Simulation summary

formula; space group; method; result
SrSnN2; P3m1; DFT (r2SCAN); magnetic moment 0.0 μ_B/atom
trigonal LuMoO4(IO3); No. 143; hybrid DFT (HSE06); calculated minimum vertical gap between the valence and conduction bands 5.79 eV
cubic FeRhF6; No. 225; DFT (r2SCAN); E_form -2.2 eV atom⁻¹
G-phase Zr6Co16Si7; -; DFT (r2SCAN); "ρ_calc 7.61 g/cm^3; energy relative to competing phases -50 meV atom⁻¹; cohesive energy 5.51 eV atom⁻¹; total density of states (TDOS) at E_F 0.43 per eV per atom"
monoclinic V4Cr2C3H3; No. 12; DFT (r2SCAN); "ρ_calc 5.88 g/cm^3; energy relative to competing phases 104 meV atom⁻¹; cohesive energy 4.94 eV atom⁻¹; total density of states (TDOS) at E_F 0.38 per eV per atom"
Na3LaO3; Pm-3m; HSE06 under pressure (with r2SCAN's cells and pressures); dE_g/d ln V of the lowest direct gap (HSE06) 1.27 eV
orthorhombic KNaTe; No. 62; r2SCAN+rVV10; "ρ_calc 3.16 g/cm^3; energy relative to competing phases -53 meV atom⁻¹; cohesive energy 2.73 eV atom⁻¹"
hexagonal KAgTe; No. 187; r2SCAN+rVV10; E_form -0.7 eV atom⁻¹
CuMgScS3; R3m; hybrid DFT (HSE06); E_form -1.5 eV atom⁻¹
cubic K3BeF5; No. 215; hybrid DFT (HSE06); "calculated minimum vertical gap between the valence and conduction bands 7.87 eV; ρ_calc 2.36 g/cm^3; energy relative to competing phases 24 meV atom⁻¹"
tetragonal SrRu2Ge2; No. 139; DFT (r2SCAN); bulk modulus B 83 GPa
tetragonal NaMn2CuAs2; No. 109; hybrid DFT (HSE06); "largest atom-resolved magnetic moment 4.26 μB; saturation magnetization 0.00 T"
cubic Tc2FeAl; No. 225; DFT-PBE; mean atomic volume 14 Å³/atom
triclinic AgFe3Se5; No. 1; DFT (r2SCAN); "ρ_calc 5.12 g/cm^3; cohesive energy 3.59 eV atom⁻¹"
orthorhombic K2ZnS2; No. 72; G0W0@r2SCAN; calculated minimum direct gap minus fundamental gap from G0W0, excluding exciton binding 0.00 eV
tetragonal YbClF; No. 129; DFT-PBE; calculated E_gap 0.6 eV